Computed values

Ti3Rh (space group Pm-3m)
functional: rSCAN
density of states N(E) averaged over approximately EF ± 0.2 eV: 1.557 states/eV per atom
⟨vF⟩: 2.588 10⁵ m/s

TaCo3 (space group Pmmn)
functional: LDA
density of states N(E) averaged over approximately EF ± 0.2 eV: 1.264 states/eV per atom
spin polarisation near the Fermi level: -52.03 %
maximum local spin moment: 0.902 μB